According to r2SCAN meta-GGA, orthorhombic Pd1 Pt1 W1 (Cmcm, orthorhombic) ((100) biaxial strain, ε = +2.4%) has a softest optical mode frequency at q = 0 (negative if unstable) of 73.92 cm^-1.
According to HSE06 hybrid DFT, tetragonal Ga2 Sb1 Se1 (P4/mmm, tetragonal) has a softest optical mode frequency at q = 0 (negative if unstable) of -93.24 cm^-1.
According to r2SCAN meta-GGA, trigonal ordered Cd0.125Mg0.875O (P3m1, trigonal) has a crystal density of 3.459 g/cm3, an average nearest-neighbor distance of 1.982 Å, a unit cell dimension a of 6.644 Å, a lattice parameter c of 5.157 Å and a Cd-site bond length averaged over the 4 nearest neighbours of 2.171 Å.
At the DFT (PBEsol) level, MgIn2SeSTe2 (P1) shows an atomic volume of 30.6 Å³ per atom.